step Al(C2H5)3I* + Cu* -> Al(C2H5)2I* + Cu(C2H5)* over Al/Cu-terminated η2-CuAl(001), axes b < c < a by harmonic transition-state theory on rev-vdW-DF2 (remark: this method missed its lab check on barriers; the path's real top is probably higher; only an estimate, as no saddle converged) -> lg(kf/s⁻¹) at 200 °C, site-normalised, unit coverages 5.0, lg(kf/s⁻¹) at 300 °C, site-normalised, unit coverages 6.4, lg(kf/s⁻¹) at 400 °C, site-normalised, unit coverages 7.3, log10 of the reverse reaction rate per site in s⁻¹ at unit coverages and 300 °C -1.1
the reaction NH2* → NH* + H* on Rh(100) by harmonic transition-state theory on rev-vdW-DF2 (remark: this method missed its lab check on barriers) -> log10(kf/s⁻¹) at 200 °C 3.4, log10(kf/s⁻¹) at 300 °C 5.1, log10(kf/s⁻¹) at 400 °C 6.4, log10 of the reverse reaction rate per site in s⁻¹ at unit coverages and 300 °C 2.1
reaction AlCpI2* → AlI2* + (Cp)* on Al-terminated NiAl(100) by harmonic transition-state theory on r2SCAN+rVV10//rev-vdW-DF2 (remark: the same calculation in rev-vdW-DF2 missed its lab check on barriers; an adsorbate's ring lies on the surface, and has nearly left its metal) -> log10(kf/s⁻¹) at 200 °C 13.0, log10(kf/s⁻¹) at 300 °C 13.1, log10(kf/s⁻¹) at 400 °C 13.1
the reaction Mo((CH3)3CN)2Cl2* → Mo((CH3)3CN)2Cl* + Cl* on Mo(110) precovered with 14.3 Zn per nm², 1.75 nm² cell by harmonic transition-state theory on optB88-vdW//rev-vdW-DF2 (remark: the same calculation in rev-vdW-DF2 missed its lab check on clean surfaces' barriers; an adsorbed state may be short-lived; may be too fast, as any rise to the separated fragments isn't counted) -> log10(kf/s⁻¹) at 200 °C 12.3, log10(kf/s⁻¹) at 300 °C 12.3, log10(kf/s⁻¹) at 400 °C 12.4
bond-breaking step that turns adsorbed SiF3N(CH3)2 into adsorbed SiF2N(CH3)2 plus fluorine adatom on Co/Si-terminated CoSi2(110) by harmonic transition-state theory on rev-vdW-DF2 (remark: this method missed its lab check on barriers; the saddle is mainly another motion than the bond's breaking) -> log10(kf/s⁻¹) at 200 °C 6.1, log10(kf/s⁻¹) at 300 °C 7.1, log10(kf/s⁻¹) at 400 °C 7.9, log10 of the reverse reaction rate per site in s⁻¹ at unit coverages and 300 °C 2.5, log10 of the reaction probability per incident gas molecule at 300 °C -6.2
reaction Si2H6* → 2 SiH3* on Co/Si-terminated CoSi(100) precovered with 0.6 iPr-dad per nm², 1.56 nm² cell, iPr-dad: 1,4-diisopropyl-1,4-diazabutadiene by harmonic transition-state theory on r2SCAN+rVV10//rev-vdW-DF2 (remark: the same calculation in rev-vdW-DF2 missed its lab check on clean surfaces' barriers; it may split as it lands; the slab's lower magnetic state isn't used) -> log10(kf/s⁻¹) at 200 °C 2.9, log10(kf/s⁻¹) at 300 °C 4.6, log10(kf/s⁻¹) at 400 °C 5.7
Ru(C2H5)Cp(CO)2* → Ru(CH3CH)Cp(CO)2* + H* on Ru(0001) precovered with 5.0 C2H5 per nm², cell cross-section 1.59 nm^2 by harmonic transition-state theory on rev-vdW-DF2 (remark: this method missed its lab check on clean surfaces' barriers; the layer rearranges into a higher form than its reference, and a lower one may exist; the search may have missed a lower arrangement of the layer; may be too fast, as any rise to the separated fragments isn't counted) -> log10(kf/s⁻¹) at 200 °C 8.3, log10(kf/s⁻¹) at 300 °C 9.2, log10(kf/s⁻¹) at 400 °C 9.8
reaction Si2Cl6* → SiCl2SiCl3* + Cl* on Si-terminated PtSi(011) (axes b < a < c) precovered with 5.7 Cl per nm², cell cross-section 1.58 nm^2 by harmonic transition-state theory on RPBE//rev-vdW-DF2 (remark: the surface itself rearranges; DFT didn't follow the whole path; may be too fast, as any rise to the separated fragments isn't counted; the reactant is unbound in this method, so this means little) -> log10(kf/s⁻¹) at 200 °C -25.2, log10(kf/s⁻¹) at 300 °C -18.8, log10(kf/s⁻¹) at 400 °C -14.2
the reaction SiHF2* → SiF2* + H* on Si-terminated ZrSi2(021) (axes c < a < b) by harmonic transition-state theory on rev-vdW-DF2 (remark: this method missed its lab check on barriers) -> log10(kf/s⁻¹) at 200 °C 7.1, log10(kf/s⁻¹) at 300 °C 8.1, log10(kf/s⁻¹) at 400 °C 8.8, log10 of the reverse reaction rate per site in s⁻¹ at unit coverages and 300 °C 4.4
SiHCl3* → SiHCl2* + Cl* on Si-terminated C54-TiSi2(111) with preadsorbed CH3CH(CH3)O at 4.4 nm⁻², cell cross-section 1.36 nm^2 by harmonic transition-state theory on r2SCAN+rVV10//rev-vdW-DF2 (remark: the same calculation in rev-vdW-DF2 missed its lab check on clean surfaces' barriers; the surface itself rearranges; the layer rearranges into a lower form than its reference; the layer has a lower arrangement that the search missed; counts from the reactant's rearranged layer; the search may have missed a lower arrangement of the layer; the barrier may be too low, as DFT didn't follow the whole path; a lower path may have been missed) -> log10(kf/s⁻¹) at 200 °C -6.6, log10(kf/s⁻¹) at 300 °C -3.2, log10(kf/s⁻¹) at 400 °C -0.8
surface reaction CoCl2(ads) → CoCl(ads) + Cl(ads) on Al/Co-terminated CoAl(110) initially covered with CH3CH(CH2)CH3 at 3.3 per nm², cell cross-section 0.91 nm^2 by harmonic transition-state theory on RPBE//rev-vdW-DF2 (remark: the saddle has no imaginary mode on a rigid slab; the barrier may be too low, as DFT didn't follow the whole path) -> log10(kf/s⁻¹) at 200 °C 11.5, log10(kf/s⁻¹) at 300 °C 11.7, log10(kf/s⁻¹) at 400 °C 11.8, log10 of the reverse reaction rate per site in s⁻¹ at unit coverages and 300 °C 0.9, log10 of the reactive uptake coefficient at 300 °C, excluding site blocking by the layer 0.0
the reaction Al(CH3)2* + RhCl3* → Al(CH3)2Cl* + RhCl2* on Al/Rh-terminated RhAl(110) by harmonic transition-state theory on r2SCAN+rVV10//rev-vdW-DF2 (remark: the same calculation in rev-vdW-DF2 missed its lab check on barriers; close to its periodic image, so may depend on the cell's size; no saddle, as the path falls straight to the products) -> lg(kf/s⁻¹) at 200 °C, site-normalised, unit coverages 11.1, lg(kf/s⁻¹) at 300 °C, site-normalised, unit coverages 11.2, lg(kf/s⁻¹) at 400 °C, site-normalised, unit coverages 11.3, log10 of the reverse reaction rate per site in s⁻¹ at unit coverages and 300 °C 4.4
the reaction Ir(C2H4)2(acac)* → Ir(CH3C(O)CC(CH3)O)(C2H4)2* + H* on Ir(211) precovered with 4.4 Al per nm², 1.82 nm² cell, acac: acetylacetonate by harmonic transition-state theory on RPBE//rev-vdW-DF2 (remark: an adsorbed state may be short-lived; the barrier may be far too high, as the path may not begin at the reactant's lowest pose; may be too fast, as any rise to the separated fragments isn't counted) -> log10(kf/s⁻¹) at 200 °C 13.0, log10(kf/s⁻¹) at 300 °C 13.1, log10(kf/s⁻¹) at 400 °C 13.1
reaction SiH3N(CH3)2* → N(CH3)2* + SiH3* on Si-terminated tetragonal MoSi2(112) precovered with 14.5 F per nm², cell cross-section 1.24 nm^2 by harmonic transition-state theory on RPBE//rev-vdW-DF2 (remark: the surface itself rearranges; the layer has a lower arrangement that the search missed; the barrier may be too high, as the path starts above the reactants' lowest state; the layer rearranges into a higher form than its reference, and a lower one may exist; may include a further rebuilding of the surface; may be too fast, as any rise to the separated fragments isn't counted; the reactant is unbound in this method, so this means little) -> log10(kf/s⁻¹) at 200 °C -29.5, log10(kf/s⁻¹) at 300 °C -22.3, log10(kf/s⁻¹) at 400 °C -17.3
reaction Sc(N(CH3)2)* + H* → Sc* + HN(CH3)2* on Sc/Si-terminated ScSi(010) (axes c < a < b) by harmonic transition-state theory on rev-vdW-DF2 (remark: this method missed its lab check on barriers; the saddle is only one stage's, and another may be higher; DFT didn't follow the whole path) -> lg(kf/s⁻¹) at 200 °C, site-normalised, unit coverages -4.9, lg(kf/s⁻¹) at 300 °C, site-normalised, unit coverages -1.8, lg(kf/s⁻¹) at 400 °C, site-normalised, unit coverages 0.4, log10 of the reverse reaction rate per site in s⁻¹ at unit coverages and 300 °C 10.3
*CH3CCH → *CH3CC + *H over W(110) by harmonic transition-state theory on RPBE//rev-vdW-DF2 -> log10(kf/s⁻¹) at 200 °C 2.6, log10(kf/s⁻¹) at 300 °C 4.5, log10(kf/s⁻¹) at 400 °C 5.9, log10 of the reverse reaction rate per site in s⁻¹ at unit coverages and 300 °C 3.4, log10 of the reaction probability per incident gas molecule at 300 °C 0.0